DFT results

CdO (Fm-3m), Cr substituting for Cd, 25% Cr by SCAN (remark: doubtful: the moment doesn't fit the electron count, so bands are partly filled on this k-mesh) => calculated HOMO-LUMO energy gap ΔEHL 0.000 eV
Ga3PAsSb (P3m1, no. 156), tin on the gallium site (next to 1 As and 3 P), substituted fraction x = 1/12 by PBE (remark: doubtful) => total spin moment ms of the cell 0.197 Bohr magnetons, largest local spin magnetic moment μ_spin 0.024 Bohr magnetons
WGeSi (I4mm, no. 107) by SevenNet-l3i5 (machine-learned potential) => elastic tensor component C44 108.8 GPa
InAl2As3 (P3m1, no. 156), neutral indium-site vacancy, supercell of 24 atoms by PBE+D3(BJ) => calculated largest Eg near the Fermi energy 0.862 eV, calculated HOMO-LUMO energy gap ΔEHL 0.000 eV